DFT results

According to r2SCAN meta-GGA, In₃Mg₂Sr₃ (Cmcm) has an Im ε_inter at ħω = 0.5 eV of 55, an Im ε_inter at ħω = 0.75 eV of 28, an Im ε_inter at ħω = 1 eV of 23, an Im ε_inter at ħω = 1.25 eV of 28, an Im ε_inter at ħω = 1.5 eV of 22 and an Im ε_inter at ħω = 2 eV of 17.
At the r2SCAN meta-GGA level, HgMo6S8 (R-3) shows an Im ε_inter at ħω = 0.5 eV of 25, an Im ε_inter at ħω = 0.75 eV of 6.8, an Im ε_inter at ħω = 1 eV of 5.3, an Im ε_inter at ħω = 1.25 eV of 9.4, an Im ε_inter at ħω = 1.5 eV of 9.7 and an Im ε_inter at ħω = 2 eV of 17.
According to r2SCAN meta-GGA, Hf₃Ru (Immm) has an Im ε_inter at ħω = 0.5 eV of 62, an Im ε_inter at ħω = 0.75 eV of 38, an Im ε_inter at ħω = 1 eV of 33, an Im ε_inter at ħω = 1.25 eV of 29, an Im ε_inter at ħω = 1.5 eV of 25 and an Im ε_inter at ħω = 2 eV of 23.
According to r2SCAN meta-GGA, AgAuGa₄ (P4/mmm) has an Im ε_inter at ħω = 0.5 eV of 52, an Im ε_inter at ħω = 0.75 eV of 30, an Im ε_inter at ħω = 1 eV of 24, an Im ε_inter at ħω = 1.25 eV of 23, an Im ε_inter at ħω = 1.5 eV of 20 and an Im ε_inter at ħω = 2 eV of 36.